Computed values

crystal & symmetry & functional & remark & magnetic moment per atom [μB per atom] \\
\hline
pyrochlore Zr$_2$Sm$_2$O$_7$ & - & r²SCANh & 4f moments left out & 0.0 \\
Co$_2$Fe$_2$MgHo & Imm2, orthorhombic & r²SCAN+rVV10 & 4f moments left out & 1.2 \\
Ag$_3$RuSc$_2$ & P4/mmm, tetragonal & r²SCAN & - & 0.0 \\
CaZnTeSe & P3m1 & r²SCAN+rVV10 & - & 0.0 \\
Pd$_2$LaSi & Pnma, orthorhombic & r²SCAN & - & 0.0 \\
Al$_3$GaMn & Imma, orthorhombic & r²SCAN & - & 0.0 \\
Na$_2$ErCO$_7$P & P2$_1$/m, monoclinic & PBE0 & 4f moments left out & 0.0 \\
Zn$_2$Hg$_2$Te$_3$Se & C2, monoclinic & r²SCAN+rVV10 & - & 0.0 \\